First-principles data

With r2SCAN, we obtain for Zr₆Nb₃C₂N₇ (space group P6̄m2) an energy of formation of -1.54 eV/atom.
With r2SCAN+rVV10, we obtain for Sr₂ZnSiS₅ (space group P2₁/c) an energy of formation of -1.62 eV/atom.
Calculations on Hg₂TeI₂ (space group I4̄2d) with r2SCAN+rVV10 yield an energy of formation of -0.18 eV/atom.
Calculations on Ba4Zn5Ge29 (space group F-43m) with r2SCAN yield an energy of formation of -0.15 eV/atom.
With r2SCAN+rVV10, we obtain for Ru₂WO₇ (space group P2₁) an energy of formation of -1.63 eV/atom.
With r2SCAN+rVV10, we obtain for Sc₃Ni₅Cu₇Cd₃ (space group Amm2) an energy of formation of -0.10 eV/atom.
Calculations on CrNbRuSe6 (space group P-1) with r2SCAN+rVV10 yield an energy of formation of -0.71 eV/atom.
With r2SCAN, we obtain for PmScSiO₅ (space group P1̄) an energy of formation of -3.48 eV/atom.